Calculated properties

crystal  space group  functional  result
BaLuF5  P4/mmm  r2SCAN  D_calc 7.030 g cm⁻³; average nearest-neighbor distance 2.384 Å; a 3.807 Å; c-axis lattice parameter 6.636 Å; average distance from the Lu site to its 8 nearest neighbors 2.261 Å
Ga2PSb  I-42d  HSE06  D_calc 5.003 g cm⁻³; average nearest-neighbor distance 2.451 Å; a 5.805 Å; c-axis lattice parameter 11.51 Å; mean separation ⟨d⟩ between gallium and its 4 closest neighbors 2.513 Å
Pd4VW  P4/mmm  PBEsol  D_calc 12.74 g cm⁻³; average nearest-neighbor distance 2.679 Å; a 2.725 Å; c-axis lattice parameter 11.59 Å; average distance from the V site to its 12 nearest neighbors 2.664 Å
AlAu5In  P4/mmm  r2SCAN  D_calc 14.53 g cm⁻³; average nearest-neighbor distance 2.699 Å; a 4.298 Å; c-axis lattice parameter 6.966 Å; average distance from the In site to its 12 nearest neighbors 2.981 Å
N2SeTeZr4  P-6m2  r2SCAN  D_calc 7.375 g cm⁻³; average nearest-neighbor distance 2.453 Å; a 3.512 Å; c-axis lattice parameter 12.63 Å; average distance from the N site to its 6 nearest neighbors 2.311 Å
C4Ti3Zr  Cmmm  r2SCAN  D_calc 5.385 g cm⁻³; average nearest-neighbor distance 2.192 Å; a 6.270 Å; cell length b 8.862 Å; c-axis lattice parameter 3.140 Å; average distance from the Ti site to its 6 nearest neighbors 2.202 Å
Cu2LaMg2  I4/mmm  r2SCAN  D_calc 4.958 g cm⁻³; average nearest-neighbor distance 2.735 Å; a 4.148 Å; c-axis lattice parameter 12.25 Å; average distance from the Cu site to its 5 nearest neighbors 2.704 Å
Cd3SeTe2  P-3m1  PBEsol  D_calc 7.323 g cm⁻³; average nearest-neighbor distance 2.913 Å; a 4.133 Å; c-axis lattice parameter 10.29 Å; mean distance between the Cd site and its first-shell neighbors 2.929 Å